{"compound": "SrPtSnSi2", "space_group": "I4mm", "method": "r2SCAN", "unscreened plasma energy of the conduction electrons [eV]": 4.85, "unscreened plasma energy (minimum over polarisation directions) [eV]": 3.92, "energy of the lowest plasmon mode [eV]": 14.93, "solar absorptance αs (opaque) [%]": 43, "daylight transmittance of a 10 nm film [%]": 29, "width of the hyperbolic region [eV]": 0.00}
{"compound": "HfInTi4", "space_group": "Cmmm, #65", "method": "r2SCAN", "unscreened plasma energy of the conduction electrons [eV]": 2.30, "unscreened plasma energy (minimum over polarisation directions) [eV]": 1.75, "energy of the lowest plasmon mode [eV]": 16.33, "plasmonic quality factor −ε1/ε2 at 633 nm": 0.02, "solar absorptance αs (opaque) [%]": 41, "daylight transmittance of a 10 nm film [%]": 20}
{"compound": "Mg8Y3", "space_group": "R-3m, #166", "method": "r2SCAN", "unscreened plasma energy of the conduction electrons [eV]": 3.29, "energy of the lowest plasmon mode [eV]": 11.34, "plasmonic quality factor −ε1/ε2 at 633 nm": 0.28, "solar absorptance αs (opaque) [%]": 38, "daylight transmittance of a 10 nm film [%]": 25, "width of the hyperbolic region [eV]": 0.00}
{"compound": "BiLa3O", "space_group": "Pm-3m, #221", "method": "r2SCAN+rVV10", "unscreened plasma energy of the conduction electrons [eV]": 5.17, "energy of the lowest plasmon mode [eV]": 11.05, "plasmonic quality factor −ε1/ε2 at 633 nm": 0.26, "solar absorptance αs (opaque) [%]": 42, "daylight transmittance of a 10 nm film [%]": 49, "mean ε2 over 800–2500 nm (interband only, no Drude term)": 23}
{"compound": "Nb2Ni3Ru3", "space_group": "Pmmm, #47", "method": "r2SCAN", "unscreened plasma energy of the conduction electrons [eV]": 4.60, "unscreened plasma energy (minimum over polarisation directions) [eV]": 3.61, "energy of the lowest plasmon mode [eV]": 9.66, "solar absorptance αs (opaque) [%]": 34, "daylight transmittance of a 10 nm film [%]": 9, "width of the hyperbolic region [eV]": 0.00}
{"compound": "Cu5AuZn6", "space_group": "Cmmm", "method": "r2SCAN", "unscreened plasma energy of the conduction electrons [eV]": 8.60, "unscreened plasma energy (minimum over polarisation directions) [eV]": 8.45, "energy of the lowest plasmon mode [eV]": 11.85, "plasmonic quality factor −ε1/ε2 at 633 nm": 1.9, "solar absorptance αs (opaque) [%]": 18, "daylight transmittance of a 10 nm film [%]": 38}
{"compound": "Rh3ScY2", "space_group": "Cmmm, #65", "method": "r2SCAN", "unscreened plasma energy of the conduction electrons [eV]": 4.53, "unscreened plasma energy (minimum over polarisation directions) [eV]": 4.14, "energy of the lowest plasmon mode [eV]": 11.30, "plasmonic quality factor −ε1/ε2 at 633 nm": 0.43, "solar absorptance αs (opaque) [%]": 41, "daylight transmittance of a 10 nm film [%]": 45}
{"compound": "Ga3Pd5", "space_group": "Pbam, #55", "method": "r2SCAN", "unscreened plasma energy of the conduction electrons [eV]": 3.74, "unscreened plasma energy (minimum over polarisation directions) [eV]": 3.56, "plasmonic quality factor −ε1/ε2 at 633 nm": 0.35, "solar absorptance αs (opaque) [%]": 37, "daylight transmittance of a 10 nm film [%]": 26, "width of the hyperbolic region [eV]": 0.00}
{"compound": "CuIrTiZn", "space_group": "I-4m2, #119", "method": "r2SCAN", "unscreened plasma energy of the conduction electrons [eV]": 2.85, "unscreened plasma energy (minimum over polarisation directions) [eV]": 2.72, "energy of the lowest plasmon mode [eV]": 14.71, "solar absorptance αs (opaque) [%]": 43, "daylight transmittance of a 10 nm film [%]": 18, "width of the hyperbolic region [eV]": 0.00}
{"compound": "FeRh5Al4", "space_group": "P4/mmm", "method": "r2SCAN", "unscreened plasma energy of the conduction electrons [eV]": 4.01, "unscreened plasma energy (minimum over polarisation directions) [eV]": 3.45, "energy of the lowest plasmon mode [eV]": 19.66, "solar absorptance αs (opaque) [%]": 47, "daylight transmittance of a 10 nm film [%]": 25, "width of the hyperbolic region [eV]": 0.00}
{"compound": "Pd8SiTe2", "space_group": "C2/m, #12", "method": "r2SCAN", "unscreened plasma energy of the conduction electrons [eV]": 3.58, "unscreened plasma energy (minimum over polarisation directions) [eV]": 2.85, "energy of the lowest plasmon mode [eV]": 12.91, "plasmonic quality factor −ε1/ε2 at 633 nm": 0.18, "solar absorptance αs (opaque) [%]": 42, "daylight transmittance of a 10 nm film [%]": 28}
{"compound": "BaMgSn3", "space_group": "I4mm, #107", "method": "r2SCAN", "unscreened plasma energy of the conduction electrons [eV]": 5.20, "unscreened plasma energy (minimum over polarisation directions) [eV]": 1.45, "energy of the lowest plasmon mode [eV]": 11.15, "solar absorptance αs (opaque) [%]": 41, "daylight transmittance of a 10 nm film [%]": 21, "width of the hyperbolic region [eV]": 0.70}
{"compound": "Hg2Tl7", "space_group": "P-3m1, #164", "method": "r2SCAN", "unscreened plasma energy of the conduction electrons [eV]": 5.68, "unscreened plasma energy (minimum over polarisation directions) [eV]": 5.59, "energy of the lowest plasmon mode [eV]": 9.74, "plasmonic quality factor −ε1/ε2 at 633 nm": 1.3, "solar absorptance αs (opaque) [%]": 21, "daylight transmittance of a 10 nm film [%]": 27}
{"compound": "GeHfRu", "space_group": "P-62m, #189", "method": "r2SCAN", "unscreened plasma energy of the conduction electrons [eV]": 3.95, "unscreened plasma energy (minimum over polarisation directions) [eV]": 1.88, "energy of the lowest plasmon mode [eV]": 21.15, "solar absorptance αs (opaque) [%]": 46, "daylight transmittance of a 10 nm film [%]": 20, "width of the hyperbolic region [eV]": 0.59}
{"compound": "PtRh2Te6", "space_group": "P-31m, #162", "method": "r2SCAN+rVV10", "unscreened plasma energy of the conduction electrons [eV]": 4.72, "unscreened plasma energy (minimum over polarisation directions) [eV]": 3.90, "energy of the lowest plasmon mode [eV]": 18.99, "plasmonic quality factor −ε1/ε2 at 633 nm": 0.01, "solar absorptance αs (opaque) [%]": 42, "daylight transmittance of a 10 nm film [%]": 21}
{"compound": "AsS3Te3Y8", "space_group": "R-3m, #166", "method": "r2SCAN+rVV10", "unscreened plasma energy of the conduction electrons [eV]": 2.40, "unscreened plasma energy (minimum over polarisation directions) [eV]": 1.40, "energy of the lowest plasmon mode [eV]": 16.30, "solar absorptance αs (opaque) [%]": 51, "daylight transmittance of a 10 nm film [%]": 47, "width of the hyperbolic region [eV]": 0.00}